## ZrTi2InB (P4/mmm)
AM05 results
ΔHf: -0.40 eV atom⁻¹

## rhombohedral ScHfN2 (R-3m, No. 166)
PET-MAD-S 1.6 (machine-learned potential) results
ΔHf: -2.14 eV atom⁻¹

## tetragonal ScYN2 (P4/nmm, No. 129)
r²SCAN results
ΔHf: -2.06 eV atom⁻¹

## Na3TlI4 (Cmmm)
r²SCAN results
ΔHf: -1.40 eV atom⁻¹